Compound & Space group & Case & measured & Theory & Remark & Result \\
\hline
Mg$_2$TiCl$_6$ & No. 162 & - & - & r²SCAN+U+rVV10 & - & magnetic moment per atom 0.00 Bohr magnetons per atom \\
NaFeNb2O6 & P42/nmc & wavelength: 633, thickness: 10 & - & r²SCAN, for the best-conducting or the mean polarisation & - & lowest plasmon excitation energy (polarization-averaged or polarized along the best-conducting direction) 1.59 eV \\
TiTaWRe & No. 216 & - & - & Meep, on r²SCAN & - & WGP extinction ratio at 365 nm 41.2 dB; wire-grid transmittance T at λ = 365 nm 62 % \\
KCuS$_2$ & No. 15 & - & - & harmonic phonons in HSE06 (as a correction to r²SCAN's) & relaxed again to an a axis 19% longer than its try's & highest zone-centre mode wavenumber from HSE06 neglecting LO/TO splitting 468 1/cm; largest imaginary phonon frequency (HSE06, given as negative, 0 if none) -27 1/cm; wavenumber of the lowest-lying q = 0 optical phonon at the HSE06 level (negative for an unstable mode) -16 1/cm; HSE06 frequency of the lowest cell-doubling zone-boundary mode (imaginary modes shown as negative) -27 1/cm; upper limit of the phonon spectrum calculated with HSE06 468 1/cm \\
AlTiN2 & P4/nmm & - & - & r²SCAN+rVV10 & - & reflectance contrast between polarisations at 633 nm 36 points \\
LiNi$_3$AlO$_8$ & No. 166 & - & - & r²SCAN+U & - & bulk modulus K 135 GPa \\
ZrIBr & R3m & - & - & hybrid DFT (HSE06) & - & calculated direct gap E$_g$^dir 1.78 eV \\
ZnSn(BO$_3$)$_2$ (0001) surface & No. 148 & - & - & DFT (r2SCAN) & may be polar & γ$_{surf}$ 2.23 J m⁻² \\
Co3Se4 & C2/m & - & Co0.75Se (alloy): formation enthalpy -54.5 kJ/mol, or -0.323 eV/atom (298.15 K, recalculated from high-temperature measurements) & DFT (LDA) & - & formation energy per atom -0.37 eV atom⁻¹ \\
Na2Cu3Se3 & Cmcm & (041) surface & - & r²SCAN+rVV10 & perhaps lowered by a distortion & γ$_{surf}$ 0.29 J m⁻² \\
KZnInAs2 & Pnma & wavelength: 940, thickness: 600, diameter: 5, bias: 1.2, gap: HSE06, bands: hse06 & - & a photodiode's simulation (drift-diffusion, with HSE06's gap and carriers and r²SCAN's spectrum) & - & PD bandwidth 41.50 GHz; quantum efficiency η at λ = 940 nm 77 %; bandwidth-efficiency product (BEP) 31.96 GHz; photodiode saturation current density 16814.0 A/cm² \\
Ge$_3$SiS$_8$ & No. 5 & - & - & optB86b-vdW & - & magnetic moment per atom 0.00 Bohr magnetons per atom \\
MgZr$_2$N$_3$ & No. 164 & spin-orbit: if heavy & - & phonons alone in r²SCAN, at 300 K & - & r2SCAN electron-phonon resistivity at room temperature, SOC-corrected where applicable 64.76 uOhm cm; electron MFP at room temperature (r²SCAN, incl. SOC correction if any) 2.9 nm \\
Bi$_3$Ti$_3$O$_{11}$ & No. 13 & - & - & DFT (r2SCAN) & - & formation energy per atom -2.32 eV atom⁻¹ \\
Be$_4$Si$_{11}$H$_{21}$ & No. 2 & - & - & an independent-particle absorption spectrum (r²SCAN, shifted to HSE06's gap) & - & calculated absorption onset offset E$_{onset}$ − E$_g$ 0.34 eV; refractive-index anisotropy at 589 nm 0.540; real refractive index (589 nm) 2.09 \\
Cd$_2$ZnI$_6$ & No. 162 & - & - & DFT (r2SCAN) & - & formation energy per atom -0.67 eV atom⁻¹ \\